Task: estimate the DFT (r2SCAN) result for an O atom (bonded to 1 In, 1 Ga and 2 Zn; 3.43 Å from the defect) at an O vacancy holding one H (charge -1; as H on metal; the missing O was bonded to 1 Ga and 2 Zn; nearest metals Zn at 1.3 Å, Zn at 1.6 Å, Ga at 1.7 Å, In at 3.1 Å and Zn at 3.5 Å) in low-density amorphous InGaZnO$_{4}$ (5.24 g/cm³) (remark: such values missed their lab check; a learned potential made the glass; metals trap two of the electrons, and in HSE06 such forms are almost never as stable as charge +1).
Answer: C_Q(¹⁷O) 2.53 MHz and asymmetry parameter η of the electric field gradient tensor 0.57

Task: estimate the HSE06 ΔSCF result for an O atom (bonded to 2 Al at 1.77 to 1.90 Å and 1 In at 2.11 Å; 1.6 Å from the defect's centre; 0.7 Å into the amorphous Al2O3 from the interface) at an O vacancy (charge +2; 1.2 Å into the amorphous Al2O3 from the interface) in a stack of amorphous Al2O3 on bixbyite In2O3(001) (remark: atoms' shifts narrowly missed their lab check; one small model of the interface).
Answer: O 1s core-level shift (CLS) referenced to the same atom in the defect-free cell 1.33 eV

Q: What does r2SCAN+rVV10 give for the reaction Si-O + NH3 → Si-NH2 + H-O of one molecule with one Si-O bond in SiOCN glass (H atomic fraction 11%, model stoichiometry Si$_{40}$O$_{40}$N$_{18}$C$_{10}$H$_{14}$) (at one 1.63 Å bond picked as typical, with the attacked Si bonded to 1 O, 2 N and 1 C, and the leaving O to 2 Si at an angle of 114° to the bond, in the product) (remark: the glass is a bond-switching model)?
A: The r(Si_attacked–O_leaving) is 2.96 Å, the r(Si_attacked–N_molecule) is 1.71 Å, the distance of the transferred hydrogen atom from the molecule's nitrogen atom is 2.37 Å and the O(leaving)–H(transferred) distance is 0.98 Å.

Q: What does DFT (r2SCAN) give for a complex of carbon substituting for oxygen and an interstitial hydrogen atom in sapphire (aluminum oxide) (charge -1, C1 symmetry, local vibrational mode: the highest of 4, mainly a stretch of C-H)?
A: The proportion of the vibrational mode's kinetic energy localised on the hydrogen of the defect is 0.93, the proportion of the vibrational mode's kinetic energy localised on the carbon of the defect is 0.07 and the tilt of the defect H atom's oscillation direction away from the c-axis is 47 deg.

Q: What does DFT (r2SCAN) give for a substitutional nitrogen dopant in diamond-cubic germanium (experimental lattice constants, q = -1, C_3v point group) (remark: may depend on the cell's size and k-points)?
A: The mean separation of the defect's nitrogen atom from 3 neighbouring germanium atoms is 1.948 Å and the total spin magnetic moment is 0 μB.

Task: estimate the rev-vdW-DF2 result for CH3F adsorbed on Ru(0001).
Answer: ΔE$_{ZPE}$,ads 0.02 eV, q$_{ads}$ (Bader) -0.03 e, adsorbate-induced work function change, one adsorbate per 1.02 nm² -0.66 eV and highest harmonic vibrational frequency of the adsorbate 3057 cm^-1

Q: What does PBEsol on r2SCAN geometries give for platinum substituting for titanium in cubic titanium monocarbide (space group Fm$\bar{3}$m) (remark: not checked against measurements)?
A: The heat of solution of platinum (references: bulk Pt and bulk Ti) is 4.53 eV.

Task: estimate the DFT-PBEsol result for rutile TiO2 with 1 Al for Ti and 1 Ta for Ti in 8 formula units (lowest arrangement found, (001) film at 0% biaxial strain, space group Cm, the ideal rutile cell's axes a ≤ b, single domain at 0 K and fixed strain) (remark: the same calculation in r2SCAN+rVV10 missed its lab check; the cell is polar, so this may be a frozen ferroelectric's response; undoped rutile TiO2 comes out much too soft).
Answer: minimum principal static relative permittivity 101, intermediate principal value of the static permittivity tensor 105 and maximum principal static relative permittivity 151

Task: estimate the transition-state theory on optB88-vdW//r2SCAN+rVV10 (no better than guessing on published processes) result for the initial uptake of HfCl4 with no inhibitor on bare TiC(100) versus amorphous SiO2 with 4.1 OH per nm² (precursor at 10 Pa) (remark: r2SCAN+rVV10 missed its lab check on sticking probabilities; first steps on ideal surfaces, not a film's selectivity; one patch of a glass that a learned potential made; the slab has a lower form; this approach missed its lab check on selectivity; uptake on TiC(100) may be too high).
Answer: log₁₀ of the uptake-rate ratio of TiC(100) to SiO$_{2}$ at 150 °C 0.0, log₁₀ of the uptake-rate ratio of TiC(100) to SiO$_{2}$ at 250 °C 0.0 and log₁₀ of the uptake-rate ratio of TiC(100) to SiO$_{2}$ at 350 °C 0.1

Q: What does RPBE//r2SCAN+rVV10 give for the removal of one surface atom as SiF4(g) on rearranged NH$_{2}$/NH-terminated amorphous Si$_{3}$N$_{4}$ after adsorption of 6.9 HF/nm² (surface unit cell of 1.16 nm²) (remark: not checked against measurements; a rebuilt layer, which a real surface needn't reach; an upper bound; one patch of a glass that a learned potential made)?
A: The energy required for removal at the least strongly held site found, any ligands being taken from the surface is 3.46 eV.

Q: What does DFT (r2SCAN) give for Ga$_{\mathrm{i}}$ diffusion in rock-salt magnesia (path: the lowest for long-range travel, charge +3) (remark: a rival form or path lies close; not checked against measurements)?
A: The lowest eigenvalue of the saddle-point elastic dipole tensor relative to the orientation-averaged ground state (positive for lattice expansion) is -18.6 eV, the middle eigenvalue of ΔP = P$_{saddle}$ − ⟨P$_{ground}$ state⟩, with ⟨ ⟩ the average over orientations (positive for lattice expansion) is 9.7 eV and the highest principal value of the activation elastic dipole tensor (saddle point minus orientation-averaged ground state, positive for expansion) is 11.1 eV.

Q: What does DFT-PBEsol give for rutile-type TiO$_{2}$ with 2 substitutional Sc on the Ti sublattice and 1 vacancy on the O sublattice per 8-formula-unit cell (Imm2 configuration, lowest in energy of those found, (110) film with biaxial strain η = 0%, axes in the ideal rutile setting, b ≥ a, single domain at T = 0 K and constant strain) (remark: the same calculation in r2SCAN+rVV10 missed its lab check; for one orientation of the dopants; undoped rutile TiO2 comes out much too soft)?
A: The directionally averaged static relative permittivity ε$_{r}$ is 40.0, the static ε$_{r}$ perpendicular to the film surface is 19.2, the static relative permittivity along the a axis is 39.3, the static κ along the b axis is 39.3 and the static ε$_{r}$ along c is 41.3.